* LaScTa2O8 in Cm, #8: PBEsol (remark: doubtful: the cell and its end members may not have kept one structure) energy of mixing from LaTaO4 and ScTaO4 in the Cmc21 structure 14.29 meV/atom